Calculated properties

formula & system & functional & remark & net areal density of Mo atoms added per cycle at 200 °C [atoms/nm²] & net areal density of Mo atoms added per cycle at 300 °C [atoms/nm²] & net areal density of Mo atoms added per cycle at 400 °C [atoms/nm²] \\
\hline
thermal ALD of Mo on Mo(111) using MoCl4 and HCOOH & doses: 10 Pa for 2 s then 100 Pa for 10 s, with 5 s purges & a mean-field microkinetic model on optB88-vdW//rev-vdW-DF2 (worse than guessing on published processes) & this model missed its lab check; saturation is unsure, as dense layers rebuild the surface; etching; that may be false, as this functional puts deposition too far uphill & -0.65 & -1.1 & -2.3 \\